At the r2SCAN+SOC level, W5Au in Cmmm shows a formation energy per atom of 0.3 eV atom⁻¹.
According to SCAN, ordered Cs1.5Rb0.5NaP in P3m1, trigonal has a formation energy per atom of -0.3 eV atom⁻¹.
According to r2SCAN+D3(BJ)-ATM+SOC, Rb2ScInI4Br2 in P-1, triclinic has a formation energy per atom of -1.7 eV atom⁻¹.
At the hybrid DFT (HSE06) level, Mg3Hf3Cu3Zn2In in Imm2, orthorhombic shows a formation energy per atom of -0.1 eV atom⁻¹.
At the DFT (r2SCAN) level, ordered Na0.5Li0.5BeAs in P-3m1, trigonal shows a formation energy per atom of -0.5 eV atom⁻¹.
At the vdW-DF3-opt1 level, K2ZnZrS4 in P2/m, monoclinic shows a formation energy per atom of -1.4 eV atom⁻¹.
According to r2SCAN+SOC, LuCuCd in P63/mmc, hexagonal has a formation energy per atom of -0.2 eV atom⁻¹.
According to DFT-LDA, TaSi3Ge4 in Pm, monoclinic (remark: doubtful: it includes the strain energy of another functional's geometry) has a formation energy per atom of 0.4 eV atom⁻¹.